* Se-As glass (16 at.% As, balance Se): r2SCAN (remark: a learned potential made the glass) static relative permittivity 9.757
* amorphous Si48N40H12 at 2.403 g/cm³: r2SCAN (remark: a learned potential made the glass) static relative permittivity 9.137
* amorphous Si89P11 oxide: r2SCAN (remark: a learned potential made the glass) static relative permittivity 4.091
* Al-doped Ga2O3 glass (23 cation % Al): r2SCAN (remark: a learned potential made the glass) static relative permittivity 10.854
* tin germanium gallium oxide glass (Sn0.71Ge0.15Ga0.14O1.93): r2SCAN (remark: a learned potential made the glass) static relative permittivity 15.460
* LaHfON glass (23.6 at.% La, 16.4 at.% Hf, 43.1 at.% O and 16.8 at.% N): r2SCAN (remark: a learned potential made the glass) static relative permittivity 24.900
* amorphous Ge33Sb20Se47: r2SCAN (remark: a learned potential made the glass) static relative permittivity 25.774
* titanium niobium bismuth silicon oxide glass (Ti0.58Nb0.23Bi0.14Si0.05O2.045): r2SCAN (remark: a learned potential made the glass) static relative permittivity 28.233